First-principles data

According to r2SCAN, substitutional oxygen on the phosphorus site in ordered Ga₀.₂₅Al₀.₇₅P [P-43m] (an ordered alloy) (remark: this charge state isn't settled) has a nearest-neighbour O–Al distance, charge state 0 of 1.90 Å, an off-centre displacement of the O atom at charge 0 of 0.64 Å, a nearest-neighbour O–Al distance, charge state -1 of 1.85 Å and an off-centre displacement of the O atom at charge -1 of 0.84 Å.

At the HSE06 level, oxygen in an interstitial position in luzonite Ga₀.₇₅Al₀.₂₅As [P-43m] (an ordered alloy) shows a nearest-neighbour O–Al distance, charge state 0 of 1.70 Å and a nearest-neighbour O–Al distance, charge state -2 of 1.84 Å.

At the r2SCAN level, substitutional oxygen on the phosphorus site in ordered Ga₀.₇₅Al₀.₂₅P [P-43m] (an ordered alloy) (remark: this charge state isn't settled) shows a nearest-neighbour O–Al distance, charge state +1 of 1.87 Å, an off-centre displacement of the O atom at charge +1 of 0.36 Å, a nearest-neighbour O–Al distance, charge state 0 of 1.85 Å, an off-centre displacement of the O atom at charge 0 of 0.56 Å, a nearest-neighbour O–Al distance, charge state -1 of 1.76 Å and an off-centre displacement of the O atom at charge -1 of 0.79 Å.